DFT results

bare W(110), Si2Cl6 adsorbed on a full inhibitor layer of (dimethylamino)trimethylsilane (bound by SiMe3(NMe2) → SiC5H14N* + ½ H2; 2.0 per nm²), less one molecule per cell,, 1.48 nm² cell / transition-state theory on r²SCAN+rVV10 (remark: not checked against measurements; with estimated vibrations) / Ea(molecular desorption, 400 °C) in the Arrhenius rate law 0.76 eV / lg(A/s⁻¹) for desorption of the undissociated molecule, T = 400 °C 16.9 / log10 k_des (k_des in s⁻¹) for desorption of the intact molecule at 250 °C 9.5 / log10 k_des (k_des in s⁻¹) for desorption of the intact molecule at 400 °C 11.2 / log10 k_des (k_des in s⁻¹) for desorption of the intact molecule at 550 °C 12.2
amorphous Al2O3 with 7.2 OH per nm², MoO2Br2 adsorbed on a full inhibitor layer of bis(dimethylamino)dimethylsilane (bound by SiMe2(NMe2)2 + H* → SiC4H12N* + C2H7N; 1.8 per nm²), 1.11 nm² cell / transition-state theory on rev-vdW-DF2//r²SCAN+rVV10 (remark: not checked against measurements; one patch of a glass that a learned potential made; the slab has a lower form; with estimated vibrations) / Ea(molecular desorption, 400 °C) in the Arrhenius rate law 0.96 eV / log10 k_des (k_des in s⁻¹) for desorption of the intact molecule at 250 °C 8.3 / log10 k_des (k_des in s⁻¹) for desorption of the intact molecule at 400 °C 10.4 / log10 k_des (k_des in s⁻¹) for desorption of the intact molecule at 550 °C 11.7
SiOCH, modeled as methylated amorphous SiO₂ with 2.8 Si-CH₃ and 1.4 OH per nm², tricarbonyl(trimethylenemethane)ruthenium adsorbed on a full inhibitor layer of octylphosphonic acid (bound by OctPO3H2 + OH* → PC8H18O3* + H2O; 0.7 per nm²), slab cell with a surface area of 1.45 nm² / transition-state theory on ωB97M-V//r²SCAN+rVV10 (remark: not checked against measurements; one patch of a glass that a learned potential made; the slab may have a lower form; with estimated vibrations) / Ea(molecular desorption, 250 °C) in the Arrhenius rate law 0.58 eV / log10 k_des (k_des in s⁻¹) for desorption of the intact molecule at 150 °C 10.6 / log10 k_des (k_des in s⁻¹) for desorption of the intact molecule at 250 °C 11.9 / log10 k_des (k_des in s⁻¹) for desorption of the intact molecule at 350 °C 12.8
amorphous HfO2 with 6.7 OH per nm², dichlorobis(cyclopentadienyl)hafnium adsorbed on a full inhibitor layer of (dimethylamino)trimethylsilane (bound by SiMe3(NMe2) + H* → SiC3H9* + C2H7N; 2.5 per nm²), 1.19 nm² cell / transition-state theory on optB88-vdW//r²SCAN+rVV10 (remark: not checked against measurements; one patch of a glass that a learned potential made; with estimated vibrations) / Ea(molecular desorption, 250 °C) in the Arrhenius rate law 0.93 eV / log10 k_des (k_des in s⁻¹) for desorption of the intact molecule at 150 °C 6.6 / log10 k_des (k_des in s⁻¹) for desorption of the intact molecule at 250 °C 8.7 / log10 k_des (k_des in s⁻¹) for desorption of the intact molecule at 350 °C 10.1
clean (100)-oriented TiN surface, MoCl5 adsorbed on a full inhibitor layer of pivalic acid (bound by tBuCOOH → C5H9O2* + ½ H2; 3.9 per nm²), slab cell with a surface area of 1.78 nm² / transition-state theory on r²SCAN+rVV10 (remark: not checked against measurements; each molecule is taken to wait as the bound ion; the adsorbed precursor is ionized, so this holds only at about one per cell; the reference layer relaxed to a lower form; with estimated vibrations) / Ea(molecular desorption, 400 °C) in the Arrhenius rate law 1.48 eV / lg(A/s⁻¹) for desorption of the undissociated molecule, T = 400 °C 16.8 / log10 k_des (k_des in s⁻¹) for desorption of the intact molecule at 250 °C 2.5 / log10 k_des (k_des in s⁻¹) for desorption of the intact molecule at 400 °C 5.7 / log10 k_des (k_des in s⁻¹) for desorption of the intact molecule at 550 °C 7.7
clean (110) surface of molybdenum, tetrakis(dimethylamido)hafnium adsorbed on a full inhibitor layer of (dimethylamino)trimethylsilane (bound by SiMe3(NMe2) → SiC5H14N* + ½ H2; 2.0 per nm²), less one molecule per cell,, slab cell with a surface area of 1.54 nm² / transition-state theory on r²SCAN+rVV10 (remark: not checked against measurements; with estimated vibrations) / Ea(molecular desorption, 250 °C) in the Arrhenius rate law 2.58 eV / lg(A/s⁻¹) for desorption of the undissociated molecule, T = 250 °C 23.1 / log10 k_des (k_des in s⁻¹) for desorption of the intact molecule at 150 °C -7.7 / log10 k_des (k_des in s⁻¹) for desorption of the intact molecule at 250 °C -1.8 / log10 k_des (k_des in s⁻¹) for desorption of the intact molecule at 350 °C 2.2
bare Ru(0001), bis(ethylcyclopentadienyl)ruthenium adsorbed on a full inhibitor layer of ethanethiol (bound by EtSH → C2H5S* + ½ H2; 6.3 per nm²), less one molecule per cell,, 1.57 nm² cell / transition-state theory on r²SCAN+rVV10 (remark: not checked against measurements; with estimated vibrations) / Ea(molecular desorption, 250 °C) in the Arrhenius rate law 0.54 eV / lg(A/s⁻¹) for desorption of the undissociated molecule, T = 250 °C 18.2 / log10 k_des (k_des in s⁻¹) for desorption of the intact molecule at 150 °C 11.8 / log10 k_des (k_des in s⁻¹) for desorption of the intact molecule at 250 °C 13.0
bare Cu(111), 1,2-ethanedithiol adsorbed, 0.88 nm² cell / transition-state theory on r²SCAN+rVV10 / Ea(molecular desorption, 250 °C) in the Arrhenius rate law 1.14 eV / lg(A/s⁻¹) for desorption of the undissociated molecule, T = 250 °C 17.1 / log10 k_des (k_des in s⁻¹) for desorption of the intact molecule at 150 °C 3.6 / log10 k_des (k_des in s⁻¹) for desorption of the intact molecule at 250 °C 6.2 / log10 k_des (k_des in s⁻¹) for desorption of the intact molecule at 350 °C 7.9 / log10 k_des (k_des in s⁻¹) for desorption of the intact molecule at 450 °C 9.1
amorphous Ta2O5 with 4.7 OH per nm², HfCl4 adsorbed on a full inhibitor layer of acetic acid (bound by AcOH + OH* → C2H3O2* + H2O; 3.9 per nm²), less one molecule per cell,, 1.27 nm² cell / transition-state theory on optB88-vdW//r²SCAN+rVV10 (remark: not checked against measurements; one patch of a glass that a learned potential made; the slab has a lower form; with estimated vibrations) / Ea(molecular desorption, 250 °C) in the Arrhenius rate law 1.99 eV / log10 k_des (k_des in s⁻¹) for desorption of the intact molecule at 150 °C -6.2 / log10 k_des (k_des in s⁻¹) for desorption of the intact molecule at 250 °C -1.7 / log10 k_des (k_des in s⁻¹) for desorption of the intact molecule at 350 °C 1.4
amorphous TiO2 with 4.1 OH per nm², tetrakis(dimethylamido)titanium adsorbed, 1.46 nm² cell / transition-state theory on ωB97M-V//r²SCAN+rVV10 (remark: not checked against measurements; one patch of a glass that a learned potential made) / Ea(molecular desorption, 250 °C) in the Arrhenius rate law 1.77 eV / log10 k_des (k_des in s⁻¹) for desorption of the intact molecule at 150 °C 3.3 / log10 k_des (k_des in s⁻¹) for desorption of the intact molecule at 250 °C 7.3 / log10 k_des (k_des in s⁻¹) for desorption of the intact molecule at 350 °C 10.0 / log10 k_des (k_des in s⁻¹) for desorption of the intact molecule at 450 °C 12.0
a-Si₃N₄ with 4.3 NH₂/nm² and 4.3 NH/nm², trichloro(cyclopentadienyl)hafnium adsorbed, slab cell with a surface area of 1.16 nm² / transition-state theory on optB88-vdW//r²SCAN+rVV10 (remark: not checked against measurements; one patch of a glass that a learned potential made; the slab has a lower form) / Ea(molecular desorption, 250 °C) in the Arrhenius rate law 1.35 eV / log10 k_des (k_des in s⁻¹) for desorption of the intact molecule at 150 °C 3.6 / log10 k_des (k_des in s⁻¹) for desorption of the intact molecule at 250 °C 6.7 / log10 k_des (k_des in s⁻¹) for desorption of the intact molecule at 350 °C 8.8 / log10 k_des (k_des in s⁻¹) for desorption of the intact molecule at 450 °C 10.2
hydroxylated ZrO₂(1̄11) in the monoclinic phase, with 4.5 bridging OH/nm², HfCl4 adsorbed on a full inhibitor layer of (dimethylamino)trimethylsilane (bound by SiMe3(NMe2) + H* → SiC3H9* + C2H7N; 3.0 per nm²), less one molecule per cell,, slab cell with a surface area of 1.33 nm² / transition-state theory on HSE06-D3(BJ)//r²SCAN+rVV10 (remark: not checked against measurements; with estimated vibrations) / Ea(molecular desorption, 250 °C) in the Arrhenius rate law 2.45 eV / log10 k_des (k_des in s⁻¹) for desorption of the intact molecule at 150 °C -11.9 / log10 k_des (k_des in s⁻¹) for desorption of the intact molecule at 250 °C -6.3 / log10 k_des (k_des in s⁻¹) for desorption of the intact molecule at 350 °C -2.5